| formula | case | theory | remark | log10 of the rate of crossing the barrier in s⁻¹ (from the gas at 1 Torr, per free site, 25 °C) | log10 of the rate of crossing the barrier in s⁻¹ (from the gas at 1 Torr, per free site, 250 °C) | log10 of the rate of crossing the barrier in s⁻¹ (from the gas at 1 Torr, per free site, 600 °C) | log10 of the rate constant of crossing the barrier in s⁻¹ (from the adsorbed state, 25 °C) | log10 of the rate constant of crossing the barrier in s⁻¹ (from the adsorbed state, 250 °C) |
|---|---|---|---|---|---|---|---|---|
| (110)-oriented silicon in which every top surface atom carries one H atom | etch step (*Si)(*SiH)SiCl2 + HCl(g) → (*Si)SiCl3 + *SiH2 (HCl breaking the Si-Si chain bond; once the site has reacted with 1 HCl), 1.25 nm² cell | transition-state theory on rev-vdW-DF2//r²SCAN+rVV10 | r2SCAN+rVV10 missed its lab check on barriers | -19.2 | -9.9 | -4.7 | -13.2 | -2.7 |